Calculated properties

| compound | space group | functional | result |
|---|---|---|---|
| triclinic In$_{6}$Al$_{4}$As$_{8}$SbP | #1 | PET-MAD-S 1.6 (machine-learned potential) | Voigt–Reuss–Hill shear modulus 30.15 GPa; Hill-averaged Young's modulus 77.37 GPa; ω$_{max}$(Γ) of the simulation cell 375.8 1/cm; mixing enthalpy with respect to Cm In$_{3}$Al$_{2}$As$_{4}$Sb and Cm In$_{3}$Al$_{2}$As$_{4}$P 2.448 meV per atom |
| rhombohedral SnSi$_{6}$C$_{7}$ | #160 | GFN1-xTB (tight binding) | Voigt–Reuss–Hill shear modulus 125.8 GPa; Hill-averaged Young's modulus 312.4 GPa; C11 397.7 GPa; C12 127.5 GPa |
| cubic Pb$_{4}$Se$_{3}$S | #221 | PBE | Voigt–Reuss–Hill shear modulus 27.06 GPa; Hill-averaged Young's modulus 68.24 GPa; mixing enthalpy with respect to Fm$\bar{3}$m PbS and Fm$\bar{3}$m PbSe 9.261 meV per atom; ν$_{VRH}$ 0.261; polycrystalline longitudinal sound velocity 3.286 km/s; polycrystalline transverse sound velocity 1.868 km/s |
| Pd4GeSi3 | Pm | PET-MAD-S 1.6 (machine-learned potential) | Voigt–Reuss–Hill shear modulus 60.37 GPa; Hill-averaged Young's modulus 158.3 GPa; ω$_{max}$(Γ) of the simulation cell 356.8 1/cm; ν$_{VRH}$ 0.311; polycrystalline longitudinal sound velocity 5.245 km/s; polycrystalline transverse sound velocity 2.746 km/s |
| rhombohedral GdY$_{2}$Fe$_{9}$ intermetallic | #160 | SevenNet-l3i5 (machine-learned potential) | Voigt–Reuss–Hill shear modulus 29.65 GPa; Hill-averaged Young's modulus 80.95 GPa; ω$_{max}$(Γ) of the simulation cell 286.4 1/cm; ν$_{VRH}$ 0.365; polycrystalline longitudinal sound velocity 4.306 km/s; polycrystalline transverse sound velocity 1.986 km/s |
| monoclinic BiIn$_{2}$SbTe$_{6}$ | #8 | PET-MAD-S 1.6+D3(BJ) (machine-learned potential) | Voigt–Reuss–Hill shear modulus 13.20 GPa; Hill-averaged Young's modulus 34.82 GPa; ν$_{VRH}$ 0.319 |
| rhombohedral Sb$_{2}$STe$_{2}$ | #160 | PET-OMAD-S+D3(BJ) (machine-learned potential) | Voigt–Reuss–Hill shear modulus 20.20 GPa; Hill-averaged Young's modulus 53.40 GPa; C11 76.54 GPa; C12 31.71 GPa; C13 42.52 GPa; C33 62.02 GPa |
| WMo3 | Cmme | PET-OMat-S (machine-learned potential) | Voigt–Reuss–Hill shear modulus 118.3 GPa; Hill-averaged Young's modulus 307.8 GPa |
| ScInSiGeO7 | P1 | MACE-MPA-0 (machine-learned potential) | Voigt–Reuss–Hill shear modulus 54.54 GPa; Hill-averaged Young's modulus 144.7 GPa; ω$_{max}$(Γ) of the simulation cell 1004 1/cm; mixing enthalpy with respect to C2 ScInSi$_{2}$O$_{7}$ and C2 ScInGe$_{2}$O$_{7}$ 4.543 meV per atom |
| Cd3TeSSe | Cm | Stillinger-Weber (force field) | Voigt–Reuss–Hill shear modulus 28.40 GPa; Hill-averaged Young's modulus 71.87 GPa; ω$_{max}$(Γ) of the simulation cell 354.3 1/cm; mixing enthalpy with respect to Cm Cd$_{3}$S$_{2}$Se and Cm Cd$_{3}$Te$_{2}$Se 13.57 meV per atom; ν$_{VRH}$ 0.265; polycrystalline longitudinal sound velocity 3.996 km/s |
| Cu4ZrPd3 | Im-3m | EAM (force field) | Voigt–Reuss–Hill shear modulus 25.57 GPa; Hill-averaged Young's modulus 72.02 GPa; ω$_{max}$(Γ) of the simulation cell 276.2 1/cm; ν$_{VRH}$ 0.408 |
| cubic cesium cadmium mercury fluoride (Cs$_{2}$CdHgF$_{6}$) | #225 | PET-MAD-S 1.6 (machine-learned potential) | Voigt–Reuss–Hill shear modulus 20.37 GPa; Hill-averaged Young's modulus 54.80 GPa; ω$_{max}$(Γ) of the simulation cell 460.0 1/cm; mixing enthalpy with respect to Pm$\bar{3}$m CsHgF$_{3}$ and Pm$\bar{3}$m CsCdF$_{3}$ -0.619 meV per atom |
| BaSrMgWO6 | F-43m | BLYP | Voigt–Reuss–Hill shear modulus 70.49 GPa; Hill-averaged Young's modulus 176.6 GPa |
| monoclinic Al$_{2}$Ga$_{4}$P$_{2}$As$_{3}$Sb | #8 | GFN1-xTB (tight binding) | Voigt–Reuss–Hill shear modulus 29.22 GPa; Hill-averaged Young's modulus 75.95 GPa; ω$_{max}$(Γ) of the simulation cell 362.6 1/cm; mixing enthalpy with respect to Cm Ga$_{6}$P$_{2}$As$_{3}$Sb and Cm Al$_{6}$P$_{2}$As$_{3}$Sb -29.21 meV per atom; ν$_{VRH}$ 0.300; hardness (Vickers, empirical estimate) 4.412 GPa |
| rhombohedral strontium zirconium oxide (SrZrO$_{2}$) | #160 | PBEsol | Voigt–Reuss–Hill shear modulus 35.19 GPa; Hill-averaged Young's modulus 91.40 GPa; C11 174.6 GPa; C12 94.51 GPa; C13 24.75 GPa |
| rhombohedral zinc bismuth selenide (ZnBi$_{2}$Se$_{4}$) | #166 | PET-OMAD-S+D3(BJ) (machine-learned potential) | Voigt–Reuss–Hill shear modulus 21.89 GPa; Hill-averaged Young's modulus 57.75 GPa; C11 83.09 GPa; C12 45.84 GPa; C13 38.31 GPa; C33 71.32 GPa |
| cubic Ga$_{4}$AsP$_{3}$ | #215 | LDA | Voigt–Reuss–Hill shear modulus 53.71 GPa; Hill-averaged Young's modulus 133.3 GPa; mixing enthalpy with respect to F$\bar{4}$3m GaAs and F$\bar{4}$3m GaP 6.722 meV per atom; ν$_{VRH}$ 0.241; hardness (Vickers, empirical estimate) 8.111 GPa; polycrystalline longitudinal sound velocity 5.869 km/s |
| tetragonal Pb$_{2}$TeS | #123 | PET-OMat-S (machine-learned potential) | Voigt–Reuss–Hill shear modulus 22.66 GPa; Hill-averaged Young's modulus 58.53 GPa; mixing enthalpy with respect to Fm$\bar{3}$m PbS and Fm$\bar{3}$m PbTe 76.91 meV per atom; ν$_{VRH}$ 0.291; polycrystalline longitudinal sound velocity 3.192 km/s; polycrystalline transverse sound velocity 1.732 km/s |
| monoclinic yttrium scandium nitride (YSc$_{5}$N$_{6}$) | #12 | PET-OMAD-S (machine-learned potential) | Voigt–Reuss–Hill shear modulus 151.5 GPa; Hill-averaged Young's modulus 360.0 GPa |
| Ni2Cu3Ag | Amm2 | MACE-MPA-0 (machine-learned potential) | Voigt–Reuss–Hill shear modulus 54.77 GPa; Hill-averaged Young's modulus 145.1 GPa; ω$_{max}$(Γ) of the simulation cell 232.1 1/cm; mixing enthalpy with respect to I4/mmm NiCu$_{2}$ and I4/mmm NiAg$_{2}$ 41.27 meV per atom; ν$_{VRH}$ 0.325; polycrystalline longitudinal sound velocity 4.807 km/s |
| ScBiSb2Te6 | Pm | MACE-MPA-0+D3(BJ) (machine-learned potential) | Voigt–Reuss–Hill shear modulus 18.40 GPa; Hill-averaged Young's modulus 46.28 GPa; ω$_{max}$(Γ) of the simulation cell 209.2 1/cm; mixing enthalpy with respect to P2/m BiSbTe$_{3}$ and P2/m ScSbTe$_{3}$ -0.341 meV per atom |
| monoclinic Ag$_{10}$SbPS$_{8}$ | #8 | SevenNet-0 (machine-learned potential) | Voigt–Reuss–Hill shear modulus 6.11 GPa; Hill-averaged Young's modulus 16.62 GPa; ω$_{max}$(Γ) of the simulation cell 409.3 1/cm; mixing enthalpy with respect to Cmc21 Ag$_{5}$SbS$_{4}$ and Cmc21 Ag$_{5}$PS$_{4}$ 0.938 meV per atom; ν$_{VRH}$ 0.359; polycrystalline longitudinal sound velocity 2.255 km/s |
| BaSrTiSnO6 | I-4 | MACE-MPA-0+D3(BJ) (machine-learned potential) | Voigt–Reuss–Hill shear modulus 93.21 GPa; Hill-averaged Young's modulus 234.2 GPa; ω$_{max}$(Γ) of the simulation cell 758.6 1/cm; ν$_{VRH}$ 0.256; polycrystalline longitudinal sound velocity 6.784 km/s; polycrystalline transverse sound velocity 3.884 km/s |
| monoclinic InGa$_{3}$Al$_{2}$As$_{2}$Sb$_{4}$ | #8 | MACE-MPA-0 (machine-learned potential) | Voigt–Reuss–Hill shear modulus 26.08 GPa; Hill-averaged Young's modulus 66.95 GPa; ω$_{max}$(Γ) of the simulation cell 315.6 1/cm; mixing enthalpy with respect to Cm Ga$_{2}$AlAsSb$_{2}$ and Cm In$_{2}$AlAsSb$_{2}$ 1.224 meV per atom; ν$_{VRH}$ 0.283; hardness (Vickers, empirical estimate) 3.939 GPa |
| monoclinic GeSi$_{4}$C | #8 | PET-MAD-S 1.6 (machine-learned potential) | Voigt–Reuss–Hill shear modulus 72.08 GPa; Hill-averaged Young's modulus 177.2 GPa |
| CoNi2Cu3 | P3m1 | SevenNet-0 (machine-learned potential) | Voigt–Reuss–Hill shear modulus 47.45 GPa; Hill-averaged Young's modulus 130.3 GPa; C11 262.6 GPa; C12 147.9 GPa; C13 112.4 GPa; C33 272.0 GPa |
| monoclinic Zr$_{2}$GeSi$_{3}$N$_{8}$ | #12 | MACE-MPA-0 (machine-learned potential) | Voigt–Reuss–Hill shear modulus 113.6 GPa; Hill-averaged Young's modulus 291.3 GPa; ω$_{max}$(Γ) of the simulation cell 814.7 1/cm; ν$_{VRH}$ 0.282; polycrystalline longitudinal sound velocity 8.647 km/s; polycrystalline transverse sound velocity 4.761 km/s |
| trigonal CdSiNSb | #156 | SevenNet-0 (machine-learned potential) | Voigt–Reuss–Hill shear modulus 11.63 GPa; Hill-averaged Young's modulus 32.68 GPa; C11 74.45 GPa; C12 43.37 GPa; C13 42.58 GPa; C33 118.4 GPa |
| tetragonal CsSrBrCl$_{2}$ | #99 | PBEsol | Voigt–Reuss–Hill shear modulus 8.34 GPa; Hill-averaged Young's modulus 21.85 GPa; ω$_{max}$(Γ) of the simulation cell 238.3 1/cm; ν$_{VRH}$ 0.310; polycrystalline longitudinal sound velocity 3.043 km/s; polycrystalline transverse sound velocity 1.596 km/s |
| SnGeO4 | Cmmm | PBE | Voigt–Reuss–Hill shear modulus 98.89 GPa; Hill-averaged Young's modulus 252.4 GPa |
| HfZrBr3Cl5 | P1 | PET-MAD-S 1.6+D3(BJ) (machine-learned potential) | Voigt–Reuss–Hill shear modulus 7.02 GPa; Hill-averaged Young's modulus 17.54 GPa; ω$_{max}$(Γ) of the simulation cell 385.5 1/cm; mixing enthalpy with respect to P2 HfZrCl$_{8}$ and P2 HfZrBr$_{8}$ -1.174 meV per atom; ν$_{VRH}$ 0.250 |
| monoclinic scandium aluminum indium nitride (Sc$_{5}$AlIn$_{2}$N$_{8}$) | #3 | PET-MAD-S 1.6+D3(BJ) (machine-learned potential) | Voigt–Reuss–Hill shear modulus 143.3 GPa; Hill-averaged Young's modulus 349.2 GPa; ω$_{max}$(Γ) of the simulation cell 665.2 1/cm; mixing enthalpy with respect to Cmm2 Sc$_{5}$Al$_{3}$N$_{8}$ and Cmm2 Sc$_{5}$In$_{3}$N$_{8}$ 14.86 meV per atom; ν$_{VRH}$ 0.218; polycrystalline longitudinal sound velocity 8.481 km/s |